First-principles data

Compound, Space group, System, Theory, Remark, Isotropic HFCC for lanthanum-139 [MHz], ¹³⁹La dipolar hyperfine term A_dip (A∥ = A_iso + 2A_dip) [MHz]
hexagonal La2O3, P-3m1, "vacancy of La, charge -2, spin 1/2, about Cs symmetry, nucleus: La with 7 O at 2.30 to 2.96 Å, 2.86 Å from the atom with the most spin, mean of 2 alike", r2SCAN on HSE06 geometries, this charge is never the stable one; the state is in doubt; the isotropic part lacks core polarization, -25.1, -1.93